DFT results

non-crystalline In–Ga–Zn oxide with [In]:[Ga]:[Zn] = 1:1:2, hydroxyl's O at interstitial H (charge +1) / r2SCAN with a full core hole (remark: such values missed their lab check; a learned potential made the glass; some sites include a lasting rearrangement of the glass) / E_centroid (O K-edge XAS, 528–548 eV, 1 eV broadening, calibrated to expt. ZnO peak, avg. of the 4 sites bonded to 2 In + 1 Zn): 539.13 eV / E_centroid (O K-edge XAS, 528–548 eV, 1 eV broadening, calibrated to expt. ZnO peak, avg. of the 3 sites bonded to 1 In + 2 Zn): 539.28 eV / chemical shift of the O K-edge NEXAFS onset from the same atom's defect-free value, mean across 16 sites: 1.87 eV / ΔE_onset (O K-edge XAS, same atom with defect minus without, min over 16 sites): 1.46 eV / defect-induced shift of the O K-edge XAS onset for the same atom (highest of 16 sites): 2.24 eV / 1σ spread in the O K-edge onset shift across 16 sites: 0.26 eV
non-crystalline In–Ga–Zn oxide with [In]:[Ga]:[Zn] = 5:1:3, O atom (of those within 4 Å) whose 1s level changes most at an O vacancy (charge +2) / LAK with a full core hole on r2SCAN geometries (remark: such values missed their lab check; a learned potential made the glass; some sites aren't minima in HSE06; some sites include a lasting rearrangement of the glass) / mean O K-edge centroid energy for 16 sites (528–548 eV window, 1 eV broadening, calibrated against the experimental ZnO peak): 538.32 eV / centre of gravity of the oxygen K-edge X-ray absorption from 528 to 548 eV, with 1 eV broadening and the energy scale set by the measured ZnO peak, smallest of 16 site values: 537.86 eV / O K-edge absorption centroid (528–548 eV, 1 eV broadening, calibrated to the measured ZnO peak, maximum over 16 sites): 538.72 eV / dispersion (1 s.d.) of oxygen K-edge X-ray absorption centroids across 16 sites: 0.27 eV / E_centroid (O K-edge XAS, 528–548 eV, 1 eV broadening, calibrated to expt. ZnO peak, avg. of the 3 sites bonded to 2 In + 2 Zn): 538.40 eV / E_centroid (O K-edge XAS, 528–548 eV, 1 eV broadening, calibrated to expt. ZnO peak, avg. of the 4 sites bonded to 3 In + 1 Zn): 538.13 eV